Calculated properties

## ordered Sr0.5Ca0.5Y2O4 (F-43m)
GGA-PBEsol results
electron effective mass: 0.44 m0

## YZnSbO (P4/nmm)
BEEF-vdW results
remark: doubtful: the gap is so narrow that the bands may be inverted
electron effective mass: 0.88 m0

## Bi2Sb2STe5 (P2/m), sheet, 2 layers
rVV10 results
electron effective mass: 0.09 m0

## Sn2HfSiO6 (R3)
DFT-LDA results
electron effective mass: 0.99 m0

## KTlCu2Cl4 (I222)
GGA-PBEsol results
electron effective mass: 5.41 m0

## RbCdBiCl6 (P312)
DFT-LDA results
remark: doubtful
electron effective mass: 0.90 m0

## Sr2Ag2ZrS5 (C2/m)
HISS results
electron effective mass: 0.50 m0

## Sc4N2Se3 (C2/m)
GGA-PBEsol results
electron effective mass: 0.65 m0